A neutral S atom on Si's site in hydrogen-terminated Si(111) surface (slab model with a 1.15 nm² lateral cell) was studied in r2SCAN+rVV10 (remark: this method missed its lab check), where its ΔE$_{seg}$ from layer 8 to layer 2 (negative values favour segregation) equals 0.06 eV, its energy change on moving the substituent from the eighth atomic layer to the third (negative if favourable) equals 0.02 eV and its E$_{seg}$(8→1) with the site's H desorbed as ½ H$_{2}$ (negative = favourable) equals -1.29 eV.